Computed values

At the r2SCAN+rVV10 level, monoclinic SnMoTe4 [Cm] shows an average Te-site bond length (first coordination sphere) of 2.829 angstrom.

According to r²SCAN, monoclinic InTaTe4 [P2/c] has an average Te-site bond length (first coordination sphere) of 2.827 angstrom.

At the r²SCAN level, monoclinic Ga2Te3 (gallium sesquitelluride) [Cc] shows an average Te-site bond length (first coordination sphere) of 2.648 angstrom.

At the r2SCAN+D3(BJ) level, monoclinic B2S2Te9 [C2] shows an average Te-site bond length (first coordination sphere) of 2.481 angstrom.

According to r²SCAN, monoclinic ZrTe2 (zirconium(IV) telluride) [P2_1/m] has an average Te-site bond length (first coordination sphere) of 3.001 angstrom.

At the r²SCAN level, monoclinic Li2SiTe3 [Cc] shows an average Te-site bond length (first coordination sphere) of 2.532 angstrom.

At the HSE06 level, monoclinic Sb2Te3 (diantimony tritelluride) [P2_1/m] shows an average Te-site bond length (first coordination sphere) of 3.064 angstrom.

According to r²SCAN, Bi4As2TeSe3 [Cm] has an average Te-site bond length (first coordination sphere) of 2.891 angstrom.